With DFT-PBEsol, we obtain for adsorbed atomic Br on the (111) surface of Cu [Fm-3m] (unreconstructed, with the B step (close-packed, with a triangular microfacet), on the vicinal (332) surface with terraces 11.7 Å wide, one Br per 7.6 Å of step, with Br at the step, bonded to 2 Cu of the step's edge) a z − z(unrelaxed step edge) of 1.82 Å, an in-plane offset Δx from the unrelaxed step edge in the step-down direction of 0.57 Å and a minimum Br-Cu distance of 2.35 Å.